Calculated properties

Q: What does DFT-r2SCAN give for CHf<sub>3</sub>Zn<sub>3</sub> [Fd-3m, cubic]?
A: The avg. on-site spring constant k of Hf is 181 N/m, the avg. on-site spring constant k of Zn is 101 N/m and the avg. on-site spring constant k of C is 211 N/m.

Task: estimate the HSE06+SOC result for holes in Cu2ZrTe2Se [C2/m].
Answer: Seebeck coefficient at 600 K and a carrier concentration of 1e+18 cm⁻³ 473 μV/K, Seebeck coefficient at 600 K and a carrier concentration of 1e+19 cm⁻³ 296 μV/K, Seebeck coefficient at 600 K and a carrier concentration of 1e+20 cm⁻³ 130 μV/K and Seebeck coefficient at 600 K and a carrier concentration of 1e+21 cm⁻³ 52 μV/K